DFT results

## morinite (NaCa₂Al₂(PO₄)₂(OH)F₄·2H₂O)
r²SCAN results
root-mean-square displacement of Na along one axis at 298 K: 0.114 Å
root-mean-square displacement of Ca along one axis at 298 K: 0.083 Å
root-mean-square displacement of Al along one axis at 298 K: 0.072 Å
root-mean-square displacement of H along one axis at 298 K: 0.141 Å
root-mean-square displacement of P along one axis at 298 K: 0.068 Å
root-mean-square displacement of O along one axis at 298 K: 0.089 Å